the reaction CH3CH2OH* → CH3CH2O* + H* on Mo(110) precovered with 1.7 PhEt per nm², 1.75 nm² cell, PhEt: ethylbenzene / r2SCAN+rVV10//rev-vdW-DF2 (remark: the same calculation in rev-vdW-DF2 missed its lab check on clean surfaces' barriers; the search may have missed a lower arrangement of the layer; the clean surface's cell may differ in width) / energy of the transition state less that on the clean surface, both relative to the gas 0.14 eV
SiH3N(CH3)2* → SiH2N(CH3)2* + H* on Si-terminated TaSi2(10-12) with 11.8 Si/nm² preadsorbed, 1.53 nm² cell / optB88-vdW//rev-vdW-DF2 (remark: the same calculation in rev-vdW-DF2 missed its lab check on clean surfaces' barriers; the saddle has no imaginary mode on a rigid slab; it binds differently on the clean surface) / energy of the transition state less that on the clean surface, both relative to the gas 0.99 eV
reaction SiH3CH3* → CH3* + SiH3* on Si-terminated IrSi(011) (axes b < a < c) precovered with 7.6 Si per nm², 1.57 nm² cell / rev-vdW-DF2 (remark: this method missed its lab check on clean surfaces' barriers; the surface itself rearranges; it binds differently on the clean surface) / energy of the transition state less that on the clean surface, both relative to the gas 0.03 eV
SiH2Cl2* → SiH2Cl* + Cl* elementary reaction on Si-terminated PtSi ((011) facet, axes b < a < c) with an Si precoverage of 15.8 per nm², 1.58 nm² cell / rev-vdW-DF2 (remark: this method missed its lab check on clean surfaces' barriers; the search may have missed a lower arrangement of the layer; it binds differently on the clean surface) / energy of the transition state less that on the clean surface, both relative to the gas 0.05 eV
adsorbed AlH(CH3)2 → adsorbed Al(CH3)2 + adsorbed H on Al/Ni-terminated NiAl(110) bearing 1.2 iPr-amd ligands per nm², 1.64 nm² cell, iPr-amd: N,N'-diisopropylacetamidinate / rev-vdW-DF2 (remark: this method missed its lab check on clean surfaces' barriers; the clean surface's cell may differ in width) / energy of the transition state less that on the clean surface, both relative to the gas 0.06 eV
transfer of one hydrogen atom from SiH2Cl2* to the surface, leaving SiHCl2*, on NiSi(111) (Ni/Si-terminated, 2.6 preadsorbed PF3/nm²), 1.16 nm² cell / r2SCAN+rVV10//rev-vdW-DF2 (remark: the same calculation in rev-vdW-DF2 missed its lab check on clean surfaces' barriers; the barrier may be too high, as the path starts above the reactants' lowest state; the layer rearranges into a higher form than its reference, and a lower one may exist; it binds differently on the clean surface) / energy of the transition state less that on the clean surface, both relative to the gas 0.45 eV
H2* → 2 H* on Cl-precovered Ru(0001) (6.9 Cl/nm²), 1.02 nm² cell / rev-vdW-DF2 (remark: this method missed its lab check on clean surfaces' barriers; it binds differently on the clean surface) / energy of the transition state less that on the clean surface, both relative to the gas 0.53 eV
conversion of surface-bound HCOOH to surface-bound HCOO and one H adatom on Ir(111) with acac preadsorbed at an areal density of 3.1 nm⁻², 1.61 nm² cell, acac: acetylacetonate / rev-vdW-DF2 (remark: this method missed its lab check on clean surfaces' barriers; the layer has a lower arrangement that the search missed; counts from the reactant's rearranged layer; the top may be too high, as its layer is in a higher form than the reactant's; the search may have missed a lower arrangement of the layer; it binds differently on the clean surface; the clean surface's cell may differ in width) / energy of the transition state less that on the clean surface, both relative to the gas 0.50 eV
the reaction SiH2I2* → SiH2I* + I* on Si-terminated C54-TiSi2(111) precovered with 3.7 N(CH3)2 per nm², 1.36 nm² cell / r2SCAN+rVV10//rev-vdW-DF2 (remark: the same calculation in rev-vdW-DF2 missed its lab check on clean surfaces' barriers; the layer rearranges into a higher form than its reference, and a lower one may exist; the clean surface was searched harder than the layer; it binds differently on the clean surface) / energy of the transition state less that on the clean surface, both relative to the gas 0.34 eV
reaction AlH3(N(CH3)3)* → AlH2(N(CH3)3)* + H* on Rh(111) precovered with 2.5 Me-amd per nm², 1.57 nm² cell, Me-amd: N,N'-dimethylacetamidinate / optB88-vdW//rev-vdW-DF2 (remark: the same calculation in rev-vdW-DF2 missed its lab check on clean surfaces' barriers; the clean surface's cell may differ in width) / energy of the transition state less that on the clean surface, both relative to the gas 0.76 eV
the reaction AlH(CH3)2* → Al(CH3)2* + H* on Al/Sc-terminated Al3Sc(111) precovered with 10.3 Sc per nm², 1.16 nm² cell / RPBE//rev-vdW-DF2 (remark: the clean surface was searched harder than the layer; the clean surface's value is doubtful) / energy of the transition state less that on the clean surface, both relative to the gas -0.74 eV
reaction Co(tmeda)Cl2* → Co(tmeda)Cl* + Cl* on Si-terminated CoSi2(111) precovered with 8.1 Cl per nm², 1.49 nm² cell, tmeda: tetramethylethylenediamine / optB88-vdW//rev-vdW-DF2 (remark: the same calculation in rev-vdW-DF2 missed its lab check on clean surfaces' barriers; the barrier may be far too high, as the path may not begin at the reactant's lowest pose; the surface itself rearranges; the clean surface was searched harder than the layer; only an estimate, as no saddle converged; it binds differently on the clean surface) / energy of the transition state less that on the clean surface, both relative to the gas 3.09 eV
reaction AlH(CH3)2* → AlH(CH3)* + CH3* on Al-terminated γ-TiAl(110) precovered with 8.8 Cl per nm², 1.37 nm² cell / r2SCAN+rVV10//rev-vdW-DF2 (remark: the same calculation in rev-vdW-DF2 missed its lab check on clean surfaces' barriers; the layer has a lower arrangement that the search missed; the surface itself rearranges; counts from the reactant's rearranged layer; the top may be too high, as its layer is in a higher form than the reactant's; the search may have missed a lower arrangement of the layer; may include a further rebuilding of the surface; the layer is metastable; the slab's lower magnetic state isn't used; it binds differently on the clean surface; the clean surface's value is doubtful) / energy of the transition state less that on the clean surface, both relative to the gas 0.23 eV
elementary step Cu(acac)2* → Cu(acac)* + acac* on Al-terminated θ-CuAl2(001) with 3.8 CH3 nm⁻² preadsorbed, 1.83 nm² cell, acac: acetylacetonate / r2SCAN+rVV10//rev-vdW-DF2 (remark: the same calculation in rev-vdW-DF2 missed its lab check on clean surfaces' barriers; the surface itself rearranges; the search may have missed a lower arrangement of the layer; the clean surface's value is doubtful) / energy of the transition state less that on the clean surface, both relative to the gas -0.21 eV
reaction Si2H6* + Cl* → SiH3SiH2* + HCl* on Si-terminated MnP-type RhSi(011) (axes b < a < c) precovered with 8.8 Cl per nm², 1.58 nm² cell / r2SCAN+rVV10//rev-vdW-DF2 (remark: the same calculation in rev-vdW-DF2 missed its lab check on clean surfaces' barriers; the clean surface was searched harder than the layer; DFT didn't follow the whole path; it binds differently on the clean surface) / energy of the transition state less that on the clean surface, both relative to the gas 1.17 eV
reaction MoH2Cp2* → MoHCp2* + H* on Si-terminated tetragonal MoSi2(112) precovered with 7.3 H per nm², 1.65 nm² cell / RPBE//rev-vdW-DF2 (remark: the surface itself rearranges; the clean surface was searched harder than the layer; the clean surface's value is doubtful) / energy of the transition state less that on the clean surface, both relative to the gas 0.29 eV
the reaction SiH3CH3* → CH3* + SiH3* on Si-terminated Mo3Si(110) precovered with 17.7 F per nm², 1.35 nm² cell / RPBE//rev-vdW-DF2 (remark: the surface itself rearranges; the layer rearranges into a higher form than its reference, and a lower one may exist; only an estimate, as no saddle converged; it binds differently on the clean surface) / energy of the transition state less that on the clean surface, both relative to the gas 4.44 eV
reaction WOCl4* → WCl4* + O* on Si-terminated tetragonal WSi2(112) precovered with 4.8 CH3 per nm², 1.24 nm² cell / r2SCAN+rVV10//rev-vdW-DF2 (remark: the same calculation in rev-vdW-DF2 missed its lab check on clean surfaces' barriers; the clean surface was searched harder than the layer; it binds differently on the clean surface) / energy of the transition state less that on the clean surface, both relative to the gas 1.76 eV
the reaction Si2H6* → 2 SiH3* on Si-terminated NbSi2(10-12) precovered with 3.9 N(CH3)2 per nm², 1.53 nm² cell / RPBE//rev-vdW-DF2 (remark: the layer rearranges into a higher form than its reference, and a lower one may exist; an earlier saddle may be higher; the clean surface's value is doubtful) / energy of the transition state less that on the clean surface, both relative to the gas 1.28 eV
reaction RuCp2* → Ru(cyclo[CCHCHCHCH])(Cp)* + H* on Al-terminated RuAl(100) precovered with 14.9 Al per nm², 1.61 nm² cell / RPBE//rev-vdW-DF2 (remark: the layer is metastable; DFT didn't follow the whole path; it binds differently on the clean surface) / energy of the transition state less that on the clean surface, both relative to the gas 0.23 eV
CoH(PF3)4* → CoH(PF3)3* + PF3* on Co/Si-terminated CoSi(100) with 15.4 Si/nm² preadsorbed, 1.56 nm² cell / optB88-vdW//rev-vdW-DF2 (remark: the same calculation in rev-vdW-DF2 missed its lab check on clean surfaces' barriers; the layer is metastable; a lower path, on which other bonds change too, may exist; it binds differently on the clean surface; the clean surface's cell may differ in width; the clean surface's value is doubtful) / energy of the transition state less that on the clean surface, both relative to the gas 1.01 eV
Si3H8(ads) → SiH3SiH2SiH2(ads) + H(ads) over F-precovered (12.3 per nm²) Ru/Si-terminated RuSi(110) of the CsCl type, 0.97 nm² cell / rev-vdW-DF2 (remark: this method missed its lab check on clean surfaces' barriers; the layer has a lower arrangement that the search missed; the surface itself rearranges; counts from the reactant's rearranged layer; may include a further rebuilding of the surface; the clean surface was searched harder than the layer) / energy of the transition state less that on the clean surface, both relative to the gas 2.21 eV
surface reaction Al(CH3)F* → Al(CH3)* + F* on RhAl (110), Al/Rh-terminated, carrying 6.9 Al(CH3) per nm² beforehand, 1.01 nm² cell / r2SCAN+rVV10//rev-vdW-DF2 (remark: the same calculation in rev-vdW-DF2 missed its lab check on clean surfaces' barriers; the saddle has no imaginary mode on a rigid slab; the surface itself rearranges; the layer rearranges into a higher form than its reference, and a lower one may exist) / energy of the transition state less that on the clean surface, both relative to the gas 2.36 eV